DFT results

Crystal & System & Method & Remark & Result \\
\hline
B in place of one Ni atom 0.1 Å below the Ni/Si-terminated NiSi(010) surface & axes b < a < c & rev-vdW-DF2 & - & vertical position of B above the clean surface's outermost atoms -0.70 Å; deviation of the boron atom from the regular lattice position 0.72 Å; distance between B and the closest Si atom 2.03 Å; distance between B and the closest Ni atom 2.15 Å; Bader charge of the boron atom -1.18 e; largest shift in a host atom's position 0.51 Å \\
Al-terminated RuAl(100) slab with B substituted at one Al site 5.8 Å below the surface & - & rev-vdW-DF2 & - & vertical position of B above the clean surface's outermost atoms -5.83 Å; deviation of the boron atom from the regular lattice position 0.04 Å; distance between B and the closest Ru atom 2.43 Å; distance between B and the closest Al atom 2.94 Å; Bader charge of the boron atom -0.13 e; largest shift in a host atom's position 0.17 Å \\
B absorbed interstitially just under the (111) surface of Rh & 1.8 B atoms/nm², lowest-energy site 2.15–4.3 Å below the surface & rev-vdW-DF2 & - & vertical position of B above the clean surface's outermost atoms -3.21 Å; distance between B and the closest Rh atom 2.03 Å; Bader charge of the boron atom 0.35 e \\
B substituting for one Ti atom 1.0 Å beneath the Si-terminated (021) surface of C49-TiSi$_2$ & axes a < c < b, B relaxes off the site & rev-vdW-DF2 & the real surface would probably be partly covered by its own adatoms; a host atom moved far off its site; metastable, as a structure with a displaced host atom lies lower & vertical position of B above the clean surface's outermost atoms -1.12 Å; deviation of the boron atom from the regular lattice position 0.98 Å; distance between B and the closest Si atom 2.03 Å; Bader charge of the boron atom -1.60 e; largest shift in a host atom's position 1.23 Å \\
substitutional B at the Mo site 0.1 Å below the Mo/Si-terminated (110) surface of tetragonal MoSi$_2$ & B shifts off the site during geometry optimization & rev-vdW-DF2 & - & vertical position of B above the clean surface's outermost atoms -0.55 Å; deviation of the boron atom from the regular lattice position 0.92 Å; distance between B and the closest Si atom 2.12 Å; distance between B and the closest Mo atom 2.33 Å; Bader charge of the boron atom -1.06 e; largest shift in a host atom's position 0.23 Å \\
B in place of one Si atom 5.1 Å below the Si-terminated PtSi(011) surface & axes b < a < c & rev-vdW-DF2 & - & vertical position of B above the clean surface's outermost atoms -4.98 Å; deviation of the boron atom from the regular lattice position 0.12 Å; distance between B and the closest Pt atom 2.19 Å; Bader charge of the boron atom 0.35 e; largest shift in a host atom's position 0.28 Å \\
one boron atom replacing a host atom 4.0 Å beneath the (0001) face of ferromagnetic cobalt & - & rev-vdW-DF2 & - & vertical position of B above the clean surface's outermost atoms -4.03 Å; deviation of the boron atom from the regular lattice position 0.06 Å; distance between B and the closest Co atom 2.34 Å; Bader charge of the boron atom -0.34 e; change in the slab's magnetic moment -2.7 μB; largest shift in a host atom's position 0.10 Å \\
single B_Si defect in the first atomic layer of Co/Si-terminated CoSi$_2$(110) & - & rev-vdW-DF2 & - & vertical position of B above the clean surface's outermost atoms -0.59 Å; deviation of the boron atom from the regular lattice position 0.67 Å; distance between B and the closest Co atom 2.03 Å; distance between B and the closest Si atom 2.31 Å; Bader charge of the boron atom -0.24 e; largest shift in a host atom's position 0.17 Å \\
B absorbed interstitially just under the (111) surface of Al & 2.0 B atoms/nm², lowest-energy site 2.15–4.3 Å below the surface & rev-vdW-DF2 & - & vertical position of B above the clean surface's outermost atoms -3.56 Å; distance between B and the closest Al atom 2.15 Å; Bader charge of the boron atom -3.25 e \\
transition state for diffusion of B into the Ru/Si-terminated CsCl-type RuSi(110) surface & 1.4 B atoms per nm², between the lowest-energy site up to 2.15 Å below the surface and the lowest-energy site 2.15–4.3 Å below it & rev-vdW-DF2 & - & vertical position of B above the clean surface's outermost atoms -2.06 Å; distance between B and the closest Si atom 1.81 Å; distance between B and the closest Ru atom 1.94 Å; Bader charge of the boron atom -0.44 e \\
single B_Al defect in the first atomic layer of Al$_3$Sc(111) (Al/Sc termination) & B shifts off the site during geometry optimization & rev-vdW-DF2 & - & vertical position of B above the clean surface's outermost atoms -0.80 Å; deviation of the boron atom from the regular lattice position 0.89 Å; distance between B and the closest Al atom 2.32 Å; distance between B and the closest Sc atom 2.55 Å; Bader charge of the boron atom -2.12 e; largest shift in a host atom's position 0.26 Å \\
subsurface B interstitial at the Al-terminated Al$_3$Ta(110) surface & areal boron concentration 1.4 nm⁻², lowest-energy configuration with the atom in the first 2.15 Å below the surface & rev-vdW-DF2 & - & vertical position of B above the clean surface's outermost atoms -2.44 Å; distance between B and the closest Al atom 2.10 Å; distance between B and the closest Ta atom 2.12 Å; Bader charge of the boron atom -2.62 e \\
subsurface interstitial B under the Pt(111) surface & 2.1 B atoms/nm², most stable site 2.15 to 4.3 Å deep & rev-vdW-DF2 & - & vertical position of B above the clean surface's outermost atoms -3.35 Å; distance between B and the closest Pt atom 2.08 Å; Bader charge of the boron atom 0.64 e \\
substitutional B at the Cu site 1.0 Å below the Al-terminated θ-CuAl2(001) surface & - & rev-vdW-DF2 & - & vertical position of B above the clean surface's outermost atoms -1.24 Å; deviation of the boron atom from the regular lattice position 0.26 Å; distance between B and the closest Cu atom 2.22 Å; distance between B and the closest Al atom 2.36 Å; Bader charge of the boron atom -2.45 e; largest shift in a host atom's position 0.33 Å \\
δ-Ni$_2$Si(100) slab in which one Si atom 0.6 Å below the Ni-terminated surface is replaced by B & b < a < c setting & rev-vdW-DF2 & - & vertical position of B above the clean surface's outermost atoms -0.66 Å; deviation of the boron atom from the regular lattice position 0.34 Å; distance between B and the closest Ni atom 2.06 Å; Bader charge of the boron atom -0.14 e; largest shift in a host atom's position 0.38 Å \\
Si/Ti-terminated Ti$_5$Si$_3$(0001) with one Si atom 5.1 Å below the surface replaced by B & - & rev-vdW-DF2 & - & vertical position of B above the clean surface's outermost atoms -5.17 Å; deviation of the boron atom from the regular lattice position 0.10 Å; distance between B and the closest Ti atom 2.40 Å; Bader charge of the boron atom -1.72 e; largest shift in a host atom's position 0.14 Å \\
B in place of one N atom in the top plane of the N-terminated ε-TaN(10-11) surface & - & rev-vdW-DF2 & - & vertical position of B above the clean surface's outermost atoms 0.34 Å; deviation of the boron atom from the regular lattice position 0.34 Å; distance between B and the closest Ta atom 2.12 Å; Bader charge of the boron atom -1.07 e; largest shift in a host atom's position 0.08 Å \\
single B_Al defect in the first atomic layer of NiAl(110) (Al/Ni termination) & - & rev-vdW-DF2 & - & vertical position of B above the clean surface's outermost atoms -0.49 Å; deviation of the boron atom from the regular lattice position 0.49 Å; distance between B and the closest Ni atom 2.13 Å; Bader charge of the boron atom -0.26 e; largest shift in a host atom's position 0.34 Å \\
single boron atom substituted into the copper lattice 5.4 Å beneath the (100) face & - & rev-vdW-DF2 & - & vertical position of B above the clean surface's outermost atoms -5.39 Å; deviation of the boron atom from the regular lattice position 0.36 Å; distance between B and the closest Cu atom 2.27 Å; Bader charge of the boron atom -0.27 e; largest shift in a host atom's position 0.15 Å \\
one B-for-Si substitution 0.5 Å deep in tetragonal WSi$_2$(112) with Si termination & - & rev-vdW-DF2 & - & vertical position of B above the clean surface's outermost atoms -0.80 Å; deviation of the boron atom from the regular lattice position 0.36 Å; distance between B and the closest Si atom 2.18 Å; distance between B and the closest W atom 2.34 Å; Bader charge of the boron atom -0.90 e; largest shift in a host atom's position 0.75 Å \\
boron incorporated substitutionally at one site in the highest atomic plane of the stepped iridium (211) surface & B shifts off the site during geometry optimization & rev-vdW-DF2 & - & vertical position of B above the clean surface's outermost atoms -0.29 Å; deviation of the boron atom from the regular lattice position 1.81 Å; distance between B and the closest Ir atom 2.02 Å; Bader charge of the boron atom 0.37 e; largest shift in a host atom's position 0.11 Å \\
B in place of one Ru atom in the top plane of the Ru(0001) surface & - & rev-vdW-DF2 & - & vertical position of B above the clean surface's outermost atoms -0.51 Å; deviation of the boron atom from the regular lattice position 0.51 Å; distance between B and the closest Ru atom 2.19 Å; Bader charge of the boron atom -0.17 e; largest shift in a host atom's position 0.04 Å \\
single B-for-Ti substitution 1.3 Å under the terminating Al plane of Al$_3$Ti(110) & B shifts off the site during geometry optimization & rev-vdW-DF2 & metastable, as a structure with a displaced host atom lies lower & vertical position of B above the clean surface's outermost atoms -2.30 Å; deviation of the boron atom from the regular lattice position 1.65 Å; distance between B and the closest Al atom 2.08 Å; distance between B and the closest Ti atom 2.21 Å; Bader charge of the boron atom -2.47 e; largest shift in a host atom's position 0.24 Å \\
Sc-terminated ScSi(010) slab with B substituted at one Sc site 2.6 Å below the surface & axes c < a < b, B relaxes off the site & rev-vdW-DF2 & metastable, as a structure with a displaced host atom lies over 1 eV lower & vertical position of B above the clean surface's outermost atoms -3.53 Å; deviation of the boron atom from the regular lattice position 1.65 Å; distance between B and the closest Si atom 2.16 Å; distance between B and the closest Sc atom 2.37 Å; Bader charge of the boron atom -1.24 e; largest shift in a host atom's position 0.37 Å \\